We ran r²SCAN-D4//ωB97X-D3(BJ) on the reactant complex (RC) of the protolysis TaI$_5$(g) + H$_2$O$_2$(g) → Ta(OOH)I$_4$(g) + HI(g) (total electron spin 0) (remark: not checked against measurements) and found that its H$_{rel}$ (298 K, separated reactants as zero) is -59.3 kJ/mol.
When the post-abstraction complex for Si(OCH$_3$)$_4$ + O → Si(OCH$_2$)(OCH$_3$)$_3$ + OH (gas phase) (multiplicity = 3) is calculated with PBE0-D3(BJ)//ωB97X-D3(BJ) (remark: not checked against measurements), the H$_{rel}$ (298 K, separated reactants as zero) is -49.7 kJ/mol.
We ran ωB97M-V//ωB97X-D3(BJ) on the reactant complex of the gas-phase oxidative addition IrCp(CO) + Cl2 → IrCpCl2(CO) (triplet) (remark: not checked against measurements; strong spin-orbit coupling is left out) and found that its H$_{rel}$ (298 K, separated reactants as zero) is -5.0 kJ/mol.
When the reactant complex (RC) of the gas-phase abstraction reaction Hf(N(CH$_3$)$_2$)4 + CH$_3$ → Hf(CH$_3$NCH$_2$)(N(CH$_3$)$_2$)3 + CH$_4$ (spin multiplicity 2) is calculated with PW6B95-D3(BJ)//ωB97X-D3(BJ) (remark: not checked against measurements), the H$_{rel}$ (298 K, separated reactants as zero) is -11.7 kJ/mol.
We ran r²SCAN-D4//ωB97X-D3(BJ) on the reactant complex (RC) of the protolysis In(CH$_3$)$_2$(OH)(g) + H$_2$O(g) → In(CH$_3$)(OH)$_2$(g) + CH$_4$(g) (total electron spin 0) (remark: not checked against measurements) and found that its H$_{rel}$ (298 K, separated reactants as zero) is -63.4 kJ/mol.
We ran PBE0-D3(BJ)//ωB97X-D3(BJ) on the intermediate complex on the reactant side of the transition state for the gas-phase insertion WBr5 + SiCl2 → W(SiBrCl2)Br4 (doublet) (remark: not checked against measurements; strong spin-orbit coupling is left out) and found that its H$_{rel}$ (298 K, separated reactants as zero) is -63.0 kJ/mol.
When the reactant-complex minimum on the gas-phase potential energy surface for the oxidative addition RhCl3 + CH3CH2I → Rh(C2H5)Cl3I (singlet) is calculated with PBE0-D3(BJ)//ωB97X-D3(BJ) (remark: not checked against measurements; a ground state's spin is unsure), the H$_{rel}$ (298 K, separated reactants as zero) is -88.8 kJ/mol.
We ran PW6B95-D3(BJ)//ωB97X-D3(BJ) on the product complex of the gas-phase reaction Ru(dmpd)2 + Si(NH2)4 → Ru(dmpd)(NH2) + Si(NH2)3(CH(C(CH2)(CH3))2) (singlet; second reactant: a molecular model of an amino group; surface modeled: silicon nitride; dmpd: 2,4-dimethylpentadienyl) (remark: not checked against measurements) and found that its H$_{rel}$ (298 K, separated reactants as zero) is 141.2 kJ/mol.
When an intermediate in the gas-phase ligand-exchange reaction Al(C$_2$H$_5$)F$_2$ + Zn(C$_2$H$_5$)$_2$ → Al(C$_2$H$_5$)$_2$F + Zn(C$_2$H$_5$)F (singlet, with both the reactant and the product bonds) is calculated with PBE0-D3(BJ)//ωB97X-D3(BJ) (remark: not checked against measurements), the H$_{rel}$ (298 K, separated reactants as zero) is -75.6 kJ/mol.
When the product complex of the gas-phase ligand exchange SnCl4 + Ga(CH3)3 → Sn(CH3)Cl3 + Ga(CH3)2Cl (singlet) is calculated with ωB97M-V//ωB97X-D3(BJ) (remark: not checked against measurements), the H$_{rel}$ (298 K, separated reactants as zero) is -126.6 kJ/mol.
We ran PW6B95-D3(BJ)//ωB97X-D3(BJ) on the reactant-side complex (gas-phase ligand exchange, Pt(CH$_3$)$_2$F$_4$ + Al(CH$_3$)$_3$ → Pt(CH$_3$)$_3$F$_3$ + Al(CH$_3$)$_2$F) (total electron spin 0) (remark: not checked against measurements) and found that its H$_{rel}$ (298 K, separated reactants as zero) is -79.2 kJ/mol.
When the product complex of the gas-phase protolysis Ni(CH2CHCH2)Cp + CH3CH2OH → Ni(CH3CH2O)Cp + CH3CHCH2 (singlet) is calculated with r²SCAN-D4//ωB97X-D3(BJ) (remark: not checked against measurements), the H$_{rel}$ (298 K, separated reactants as zero) is -13.0 kJ/mol.